Simulation summary

CsMn2Cl6 (space group P21/m) / r²SCAN+rVV10 / maximum local moment m_max 4.23 Bohr magnetons / modulus of the electron spin polarization P(EF) 100 %
orthorhombic potassium cobalt oxide K2CoO3 (space group Cmcm) / r²SCAN+U / maximum local moment m_max 2.11 Bohr magnetons / saturation magnetisation μ_0M_s 0.00 T / magnetic energy difference ΔE = E_other − EFM (lowest-energy other order) -38 meV per magnetic atom